{"compound": "trigonal W₂CrSi₂C₅", "space_group": "P3m1, #156", "method": "DFT (LDA)", "density of states within about 0.2 eV of the Fermi level [states/eV per atom]": 0.439, "spin polarisation near the Fermi level [%]": 11.62, "largest spin moment on one atom [μB]": 1.189}
{"compound": "monoclinic ScYAl₂N₄", "space_group": "P2/m, #10", "method": "DFT-PBEsol", "remark": "doubtful", "mean electronic relative permittivity": 8.167, "long-wavelength refractive index (mean over directions)": 2.858}
{"compound": "tetragonal AuCu₂VSe₄", "space_group": "P4̄2m, #111", "system": "in the unit cell of AgCu₂VSe₄", "method": "hybrid DFT (HSE06)", "calculated smallest direct gap [eV]": 1.801}
{"compound": "rhombohedral FrBe₂BO₃F₂", "space_group": "R32, #155", "system": "+1% (0001) biaxial strain", "method": "rSCAN", "calculated band gap [eV]": 6.2}
{"compound": "tetragonal RbMgSb", "space_group": "P4/nmm, #129", "system": "0.5 GPa", "method": "DFT (r2SCAN)", "calculated band gap [eV]": 1.5}
{"compound": "rhombohedral InAl₄P₂Sb₃", "space_group": "R3m, #160", "method": "PET-OMat-S (machine-learned potential)", "bulk modulus [GPa]": 53}
{"compound": "rhombohedral Ag₂SrGeCl₆", "space_group": "R3, #146", "method": "DFT-PBEsol", "elastic constant C33 [GPa]": 41.93, "elastic constant C44 [GPa]": 8.23, "Poisson's ratio (Hill average)": 0.415, "longitudinal speed of sound in a polycrystal [km/s]": 3.405, "transverse speed of sound in a polycrystal [km/s]": 1.297, "elastic Debye temperature [K]": 149.1}
{"compound": "monoclinic SnPbZn₂SeTe₃", "space_group": "Pm, #6", "method": "DFT (LDA)", "remark": "without LO-TO splitting", "highest zone-center phonon [cm⁻¹]": 205}
{"compound": "trigonal Pt₃Se₄Te₂", "space_group": "P3m1, #156", "system": "2 GPa", "method": "HSE06+D3(BJ)", "volume [Å³ per atom]": 20}
{"compound": "InAl3N4", "space_group": "Pm", "method": "GLLB-SC", "hole mass (harmonic mean over directions) [m_e]": 0.916}
{"compound": "orthorhombic Ir₂CuZn₃", "space_group": "Cmmm, #65", "method": "DFT (r2SCAN)", "remark": "without LO-TO splitting", "highest zone-center phonon [cm⁻¹]": 258}
{"compound": "tetragonal VPd₂Pt", "space_group": "P4/mmm, #123", "method": "DFT (r2SCAN)", "magnetic moment [μB per atom]": 0.3}
{"compound": "monoclinic PdSnTe₄", "space_group": "C2/m, #12", "system": "in the unit cell of PdSnSe₄", "method": "r2SCAN+D3(BJ)", "lowest optical phonon at the zone centre (negative if imaginary) [cm⁻¹]": 32.48}
{"compound": "tetragonal LaAgAl₆", "space_group": "P4/mmm, #123", "method": "PET-OMat-S (machine-learned potential)", "elastic constant C44 [GPa]": 32.31, "Poisson's ratio (Hill average)": 0.343, "longitudinal speed of sound in a polycrystal [km/s]": 4.960, "transverse speed of sound in a polycrystal [km/s]": 2.426, "elastic Debye temperature [K]": 296.4}
{"compound": "tetragonal CaFeMnGe₂", "space_group": "I4̄m2, #119", "method": "PET-OMat-S (machine-learned potential)", "formation energy [eV per atom]": -0.3}
{"compound": "tetragonal ZnIn₆SiN₈", "space_group": "P4̄2m, #111", "method": "DFT-PBEsol", "lowest optical phonon at the zone centre (negative if imaginary) [cm⁻¹]": 89.09}